At the r²SCAN+rVV10 level, the etch step CH3Cl(g) → CH3 (on 3 Ti) + Cl (on 3 Ti) (CH3Cl breaking its C-Cl bond) on bare Ti(0001) (1.19 nm² cell) (remark: r2SCAN+rVV10's magnetism here may be an artefact) shows a zero-point energy change upon adsorption prior to reaction of 0.02 eV and a difference in zero-point vibrational energy between the product and the separated reactants of -0.05 eV.

At the r²SCAN+rVV10 level, the etch step (*NH)SiF3 + HF(g) → *NH2 + SiF4(g) (HF breaking the last Si-N back bond) on hydroxylated α-cristobalite SiO2(101) (4.9 OH/nm², single silanols) (1.63 nm² supercell) (remark: the reference surface relaxed to a lower form) shows a zero-point energy term in the adsorption energy of the pre-reaction complex of 0.09 eV and a ΔE_ZPE (separated reactants → separated products) of 0.08 eV.

At the r²SCAN+rVV10 level, the reaction BH3(g) + Cl* → BH2* + HCl(g) (exchange with a surface group; the two bonds swap partners) at a surface Ge atom on chlorine-covered germanium (110) surface (surface cell area 1.36 nm²) (remark: includes the strain of a crowded layer) shows a ZPE shift of the initial-state adsorption energy (before reaction) of 0.08 eV and a ZPE(separated products) − ZPE(separated reactants) of 0.04 eV.

At the r²SCAN+rVV10 level, the reaction H2(g) + C2H5* → H* + C2H6(g) (exchange with a surface group; the molecule's H atom bonds to the surface group's C atom, and the rest of the molecule stays on the surface) at a surface Al atom on otherwise bare AlN(11-20) surface (an adjacent nitrogen terminated by hydrogen, lateral cell area 1.07 nm²) shows a ZPE(adsorbed pre-reaction complex) − ZPE(separated reactants) of 0.11 eV and a ZPE contribution to ΔE_rxn (separated products relative to separated reactants) of 0.20 eV.

According to r²SCAN+rVV10, the etch step HCl(g) → Cl (held as an anion, near the surface but with no covalent bond to it) + H (on 1 O) (HCl splitting its H-Cl bond, starting over Ta and O) on a-Ta2O5 surface with OH coverage of 4.7 nm⁻² (1.27 nm² supercell) (remark: one patch of a glass that a learned potential made; the surface is metastable, as it has a lower form) has a zero-point energy term in the adsorption energy of the pre-reaction complex of 0.03 eV and a zero-point energy difference, product minus isolated reactants of 0.11 eV.

At the r²SCAN+rVV10 level, the reaction O-H* + Sn(OMe)4 → O-Sn(OMe)3* + MeOH (first ligand exchange) on hydroxylated cubic bixbyite In2O3(111) with 3.4 bridging OH groups per nm² (surface cell area 1.78 nm²) shows a ZPE shift of the initial-state adsorption energy (before reaction) of 0.06 eV and a ZPE(separated products) − ZPE(separated reactants) of 0.01 eV.

According to r²SCAN+rVV10, the reaction Ti(NMe2)4 → Ti(NMe2)3* + NMe2* (dissociative adsorption) on bare InP(110) (1.47 nm² cell) has a ZPE shift of the initial-state adsorption energy (before reaction) of 0.03 eV and a zero-point vibrational contribution to the energy of reaction, with the separated reactants as the zero of energy and the product as the final state of 0.01 eV.

At the r²SCAN+rVV10 level, the etch step (*GeCl)(*Si)2SiCl + H(g) → Si-H-Si, with the radical bridging the two atoms whose bond has parted (H• breaking the Si-Si back bond) on Si0.5Ge0.5(100)-(2×1), with one Cl on each dimer atom (at a site where one Si atom starts bonded to Cl at 2.05, Si at 2.35, Si at 2.36, Ge at 2.47 Å, 1.22 nm² cell) (remark: one random arrangement of the alloy) shows a zero-point energy change upon adsorption prior to reaction of 0.03 eV.

At the r²SCAN+rVV10 level, the reaction GaMe3 → GaMe2* + Me* (dissociative adsorption) on pristine W(110) surface (surface cell area 1.13 nm²) shows a ZPE shift of the initial-state adsorption energy (before reaction) of -0.01 eV and a zero-point vibrational contribution to the energy of reaction, with the separated reactants as the zero of energy and the product as the final state of -0.04 eV.

According to r²SCAN+rVV10, the reaction OH* + MeOH → OMe* + H2O (surface group's replacement) on hydroxylated wurtzite ZnO(0001) with 5.6 bridging OH/nm² (surface cell area 1.08 nm²) (remark: the polar slab has an unscreened field) has a ZPE shift of the initial-state adsorption energy (before reaction) of 0.00 eV.

At the r²SCAN+rVV10 level, the etch step (*N)2TiF2 + HCl(g) → (*N)TiClF2 + *NH (HCl breaking the Ti-N back bond; once the site has reacted with 1 HF; Ti in place of the reacting Si atom; the site also has a dative bond to *NH2) on β-Si3N4(0001) with NH2 and NH coverages of 6.0 and 6.0 nm⁻² (1.50 nm² supercell) (remark: a lower adsorbed state, with the proton already passed, may exist) shows a zero-point energy term in the adsorption energy of the pre-reaction complex of 0.05 eV.